First-principles data

monoclinic InGaZnO4 (P2/m, no. 10), F_i–W_In, Ga and Zn ordered in rows, charge +1, spin 1/2, on the In site with 6 O at a mean 2.19 Å, about Cs symmetry, nucleus: In with 6 O at 2.14 to 2.24 Å, 3.31 Å from the atom with the most spin, mean of 2 alike; HSE06 (remark: sensitive to the k-mesh; the isotropic part lacks core polarization); principal ¹¹⁵In hyperfine value (smallest in size): 508 MHz; principal ¹¹⁵In hyperfine value (middle in size): 510 MHz; principal ¹¹⁵In hyperfine value (largest in size): 527 MHz
bixbyite In2O3, N_O–Mg_In, charge +2, spin 1, on the In site with 6 O at a mean 2.19 Å, about C1 symmetry, nucleus: In with 5 O at 2.07 to 2.19 Å, 3.07 Å from the atom with the most spin; HSE06 (remark: the isotropic part lacks core polarization); principal ¹¹⁵In hyperfine value (smallest in size): -8.59 MHz; principal ¹¹⁵In hyperfine value (middle in size): -10.2 MHz; principal ¹¹⁵In hyperfine value (largest in size): -10.5 MHz